First-principles data

SbSiTe3 (space group R-3), (0001)-oriented surface
functional: r²SCAN
surface energy: 0.04 J/m²